Computed values

BiLaO2S [I4mm, tetragonal] / r²SCAN+rVV10 / density: 7.41 g/cm³ / cohesive energy of the solid: 5.38 eV/atom
Pt4CsGe3 [Cmcm, orthorhombic] / r2SCAN meta-GGA / density: 9.43 g/cm³ / energy above the lowest-energy combination of other phases: 175 meV atom⁻¹ / cohesive energy of the solid: 4.69 eV/atom / density of states at the Fermi energy: 0.44 per eV per atom
Zn4Au [I4/m, tetragonal] / r²SCAN+rVV10 / density: 10.57 g/cm³ / energy above the lowest-energy combination of other phases: 39 meV atom⁻¹ / cohesive energy of the solid: 2.21 eV/atom / density of states at the Fermi energy: 0.22 per eV per atom
Be11Al2Si11P24 [C2] / LAK / density: 2.42 g/cm³ / energy above the lowest-energy combination of other phases: 34 meV atom⁻¹
T2-Al2MgC2 / r²SCAN+rVV10 / density: 3.01 g/cm³ / energy above the lowest-energy combination of other phases: -43 meV atom⁻¹ / cohesive energy of the solid: 5.15 eV/atom
platinum(II) sulfate [Pccm, orthorhombic] / r2SCAN meta-GGA / density: 5.99 g/cm³ / energy above the lowest-energy combination of other phases: 24 meV atom⁻¹ / cohesive energy of the solid: 4.29 eV/atom
ScInB [R-3m] / r2SCAN meta-GGA / density: 5.74 g/cm³ / cohesive energy of the solid: 4.79 eV/atom / density of states at the Fermi energy: 0.546 per eV per atom
V2Ta3B12 [P6/mmm, hexagonal] / r2SCAN meta-GGA / density: 8.99 g/cm³ / cohesive energy of the solid: 6.91 eV/atom / density of states at the Fermi energy: 0.238 per eV per atom
Ti6Mg22O27 [P-1, triclinic] / r2SCAN meta-GGA / density: 3.98 g/cm³ / energy above the lowest-energy combination of other phases: 39 meV atom⁻¹ / cohesive energy of the solid: 5.45 eV/atom
Mn8Sb15O33As [Pm, monoclinic] / r²SCAN+U / density: 5.17 g/cm³ / energy above the lowest-energy combination of other phases: 15 meV atom⁻¹
ZnCu15B16PSe31 [P1, triclinic] / r²SCANh / density: 5.65 g/cm³ / energy above the lowest-energy combination of other phases: 32 meV atom⁻¹
Lu7TlGe4O20 [Pc, monoclinic] / r2SCAN meta-GGA / density: 7.65 g/cm³ / energy above the lowest-energy combination of other phases: 30 meV atom⁻¹ / cohesive energy of the solid: 6.16 eV/atom
KBaB3O6 [P6322] / r2SCAN meta-GGA / density: 3.39 g/cm³ / cohesive energy of the solid: 6.21 eV/atom
LuAP [R3c, rhombohedral] / r2SCAN meta-GGA / density: 8.30 g/cm³ / energy above the lowest-energy combination of other phases: 60 meV atom⁻¹ / cohesive energy of the solid: 6.85 eV/atom [experimental value: LuAlO3 (perovskite, Pnma): density 8.34 g/cm³ (single crystal)]
NiCr2O7 [C2/c] / r²SCAN+U / density: 3.48 g/cm³ / energy above the lowest-energy combination of other phases: 20 meV atom⁻¹
AcSr4AsSe4 [P4/nmm, tetragonal] / r²SCAN+rVV10 / density: 5.18 g/cm³ / energy above the lowest-energy combination of other phases: 9 meV atom⁻¹ / cohesive energy of the solid: 4.81 eV/atom